We ran LDA+U on Na2FeO3 in Cmc21 (remark: doubtful) and found that its CBM effective mass is 9.30 m0.
We ran GGA-PBE on ordered Sc0.5In0.5N in C2/m, monoclinic (+1.6% strain along [001], no Poisson relaxation) (remark: doubtful: the differences between the cells may be largely numerical noise or rounding) and found that its CBM effective mass is 0.15 m0.
When ordered InP0.75As0.25 in Amm2, orthorhombic is calculated with r²SCAN, the CBM effective mass is 0.06 m0.
When RbGeBrI2 in Cm, monoclinic (under uniaxial strain of +1.2% in the [001] direction) is calculated with PBE+D3(BJ), the CBM effective mass is 0.28 m0.
When GeSi11 in C2, monoclinic is calculated with r²SCAN (remark: doubtful), the CBM effective mass is 0.28 m0.
We ran RPBE on Sr2HfTiO6 in P4/mmm, tetragonal (at p = 10 GPa) and found that its CBM effective mass is 0.63 m0.
When titanium orthosilicate in Cmmm, orthorhombic (in the SnSiO4 lattice) is calculated with GGA-PBEsol, the CBM effective mass is 0.80 m0.
When Ca2AgInO4 in P4/mmm, tetragonal is calculated with GGA-PBE, the CBM effective mass is 0.34 m0.
We ran GGA-PBE on ordered Ge0.5Si0.5O2 in I41md, tetragonal and found that its CBM effective mass is 0.33 m0.
We ran optB88-vdW on TaNbO5 in P2/m (+1.2% biaxial strain in the (001) plane) and found that its CBM effective mass is 1.37 m0.
We ran GGA-PBEsol on Sr2AlNbO6 in P4/mmm (+0.75% uniaxial strain along [100]) (remark: doubtful) and found that its CBM effective mass is 0.40 m0.
When Ga3AlN4 in Cm (on the lattice of In3AlN4) is calculated with GGA-PBEsol, the CBM effective mass is 0.08 m0.
We ran GGA-PBE on ScCdInO4 in R3m, rhombohedral (biaxially strained by -2% in the (11-20) plane) and found that its CBM effective mass is 0.28 m0.
When AlSb in F-43m (-1.5% biaxial strain in the (110) plane) is calculated with GGA-PBE (remark: doubtful), the CBM effective mass is 0.38 m0. In the lab, unstrained AlSb (zincblende, F-43m) shows an electron mass of 0.4 m_e.
We ran LDA on ordered In0.2Ga0.8N in R3m, rhombohedral and found that its CBM effective mass is 0.13 m0.
We ran GGA-PBEsol on ruthenium sesquisilicide in Pbcn, orthorhombic (shear strain of +5.4% between the [001] and [100] directions) and found that its CBM effective mass is 1.34 m0. In experiments on unstrained Ru2Si3 (orthorhombic, Pbcn), the electron mass is 3.9 m_e (Hall mobility and Seebeck).
When CdBeH2F2 in Cmmm, orthorhombic is calculated with vdW-DF-C09 (remark: doubtful), the CBM effective mass is 0.38 m0.
When a two-dimensional (2D) nanosheet of W3S5Se (uniaxial Δa/a0 = +2.25%, with a the shortest lattice vector) is calculated with r²SCAN, the CBM effective mass is 0.30 m0.
We ran vdW-DF-cx on LaYAl2O6 in R32, rhombohedral (under uniaxial strain of -1.2% in the [0001] direction) and found that its CBM effective mass is 1.33 m0.
When Al4TeSe2S in P3m1, trigonal (+1.6% strain along [1-100], no Poisson relaxation) is calculated with LDA, the CBM effective mass is 0.45 m0.
When ordered CuCl0.25I0.75 in Cm, monoclinic (at p = 1 GPa) is calculated with vdW-DF, the CBM effective mass is 0.22 m0.
We ran r²SCAN on 4H-zinc sulphide and found that its CBM effective mass is 0.19 m0. As measured, ZnS (hexagonal (C6v)) has an electron mass of 0.28 m_e (single crystal).
When ScB7N8 in Cm (+1% uniaxial strain along [010]) is calculated with PBE+D3(BJ) (remark: doubtful), the CBM effective mass is 3.60 m0.
We ran rSCAN on KLiTa2O6 in R3, rhombohedral and found that its CBM effective mass is 2.68 m0.
When a two-dimensional (2D) nanosheet of SnSSe (-0.8% in-plane biaxial strain) is calculated with GGA-PBEsol, the CBM effective mass is 0.33 m0.
When Ga4Te3S in P3m1 is calculated with MS2 (remark: doubtful), the CBM effective mass is 0.18 m0.
When La2ScAlO6 in P4/mmm, tetragonal (at p = 8 GPa) is calculated with GGA-PBE, the CBM effective mass is 0.61 m0.
When MgCdZn2Si2O8 in C2 (-1.5% biaxial strain in the (010) plane) is calculated with GGA-PBEsol, the CBM effective mass is 0.34 m0.
We ran LDA on a two-dimensional (2D) nanosheet of ZrSSe (+2% in-plane biaxial strain) and found that its CBM effective mass is 0.46 m0.
When GeSi3 in Cm (-0.5% uniaxial strain along [100]) is calculated with LDA, the CBM effective mass is 0.27 m0.
When B4AlSbAs4 in Cm, monoclinic is calculated with WC (remark: doubtful), the CBM effective mass is 0.52 m0.
When In2GaAlO6 in Cm, monoclinic is calculated with PBE+D3, the CBM effective mass is 0.20 m0.